DFT results

At the r²SCAN level, ZrTaSi (Pnma, #62) shows an Allen-Dynes logarithmic average frequency ω$_{ln}$ calculated with the r2SCAN functional of 20.6 meV and a λ$_{ep}$⟨(ħω)²⟩ with the r²SCAN functional of 198 meV².

At the perturbation theory (r2SCAN) level, antimony tritelluride (Sb$_2$Te$_3$) (Pnma, #62) (temperature: 600, bands: hse06, carriers: electrons, doping: 19) shows an electronic contribution to the dielectric constant as entered in AMSET of 24.7.

According to vdW-DF-cx, Lu$_2$C (R$\bar{3}$m, #166) has a magnetic moment per atom of 0.0 Bohr magnetons per atom.

At the r²SCAN level, Sc$_6$Ni$_2$Cd (Immm, #71) shows a median-to-maximum ratio of the plasma frequencies along the three principal axes of 1, a solar absorptance α$_s$ (flat surface) of 43 %, a T$_{vis}$ (daylight, 10 nm thick film) of 31 %, a plasmonic quality factor −ε$_1$/ε$_2$ at 250 nm of 0.153, a reflectivity at 250 nm of 36 % and an absolute reflectance anisotropy between polarizations at 250 nm of 7 points.

At the HSE level, Co$_3$(C$_2$O$_4$)(SeO$_3$)$_2$ (C2/m, #12) shows a κ-weighted median phonon MFP (HSE06, BTE, 300 K) of 20.2 nm and a relative contribution of four-phonon processes to the scattering of heat-carrying modes at 300 K, from the Boltzmann transport equation with HSE06 of 20.6 %.

At the r²SCAN level, Ac$_2$Hg$_2$Sn$_3$ (Cmmm, #65) (remark: with spin-orbit coupling) shows a formation energy with respect to competing phases of 117 meV atom⁻¹.

At the r2SCAN+rVV10 level, Sm$_3$WO$_6$(BO$_3$) (P6$_3$, #173) shows a formation energy from the elements of -3.4 eV atom⁻¹.

At the r²SCAN level, half-Heusler TaCoSn shows an atomic volume of 17 Å³/atom.